{"formula": "a single Ti adatom on Hf(0001)", "xc": "DFT (PBEsol)", "minimum adatom–Hf distance in the ground-state adsorption geometry [Å]": 2.66, "height above the topmost atom of the clean surface at the most stable adsorption site [Å]": 2.02, "abs(m_s) of the adatom from Hirshfeld partitioning, lowest-energy adsorption site [μ_B]": 1.43}